Hf3ZrO8 (Amm2) | revPBE (remark: doubtful: it includes the strain energy of another functional's geometry) | relative energy E_rel (reference: Pmm2 ordering): -0.035 meV atom⁻¹
GaAlPSb (Pm) | optB88-vdW (remark: doubtful: it includes the strain energy of another functional's geometry) | relative energy E_rel (reference: Pmm2 ordering): -0.746 meV atom⁻¹
In4PAs2Sb (Aem2) | vdW-DF-cx (remark: doubtful: it includes the strain energy of another functional's geometry) | relative energy E_rel (reference: Pmm2 ordering): 4.013 meV atom⁻¹
BaSrZr2O6 (Fmm2) | GGA-PBEsol (remark: doubtful: the cells may differ in a second way, such as a distortion that only some of them made, so their differences needn't come from the stated change) | relative energy E_rel (reference: Pmm2 ordering): -12.53 meV atom⁻¹